At the HSE level, As2 Cs3 Li3 (R-3m) shows a theoretical electronic band gap of 1.8 eV.
At the GGA-PBE level, Ge4 Ir7 Lu4 Si2 (I4/mmm) shows a theoretical electronic band gap of 0.0 eV.
According to HSE, palladous bromide (PdBr2) (Pnnm) has a theoretical electronic band gap of 1.8 eV.
At the r²SCAN level, CuFe2Ge2N5 (C2) shows a theoretical electronic band gap of 1.0 eV.
According to HSE, Ba2 O9 Rb2 U2 (C2) has a theoretical electronic band gap of 3.8 eV.
At the r²SCAN level, B1 Ir2 La1 (Cmcm) shows a theoretical electronic band gap of 0.0 eV.
According to HSE, Mn1 Ni2 O6 (P-31m) has a theoretical electronic band gap of 2.4 eV.
At the HSE level, Na3CeF7 (Cm) shows a theoretical electronic band gap of 5.1 eV.
According to r²SCAN, UOs2BeSi (P4/nmm) has a theoretical electronic band gap of 0.0 eV.
At the HSEsol level, stannite-type Cu2CdSiTe4 shows a theoretical electronic band gap of 1.3 eV.
At the HSE level, In2 Na1 Se4 Tl1 (P-6m2) shows a theoretical electronic band gap of 1.1 eV.
At the HSE level, Ac2 O2 Pt1 (P-3m1) shows a theoretical electronic band gap of 1.8 eV.